r2SCAN+SOC run on beta-MoGe2 (space group I4/mmm), Ag substituting for Ge, 1 in 18 finished: substitution energy E_sub = 1.95 eV
DFT-HSE06 run on SrMg2Ag4 (100) surface (space group I4/mmm), 7.2 Å film (remark: doubtful: it includes the strain energy of another functional's geometry) finished: specific surface energy = 0.85 J/m^2
PET-OMat-S (machine-learned potential) run on BeZnTeS (space group Cm) finished: bulk elastic modulus = 59 GPa
DFT-PBEsol run on Rb4AuBr3 (space group Cmmm), neutral Rb vacancy (next to 1 Au and 5 Br), 32-atom cell, from the pure elements finished: E_f = 4.25 eV
DFT-HSE06 run on Fe6Ga (0001) surface (space group R-3m), 11.4 Å film (remark: doubtful: the k-mesh, or the interpolation on it, may be too coarse) finished: work function φ = 3.57 eV
DFT-HSE06 run on Cs2IrOCl5 (space group Cmcm), neutral Cl interstitial, 36-atom cell finished: theoretical ε(lowest unoccupied) − ε(highest occupied) = 1.911 eV, total spin moment per cell = 7 μB, largest atomic spin magnetic moment = 0.883 μB
mBEEF run on InSb3SeTe5 (space group R3m), neutral missing Te atom (site 4 of 5), 40-atom cell finished: near-Fermi-level density of states (DOS, window half-width ≈ 0.4 eV) = 0.202 states/eV per atom
DFT-PBEsol run on SrMg2Rh (11-20) surface (space group R3m), 9.2 Å film finished: specific surface energy = 0.80 J/m^2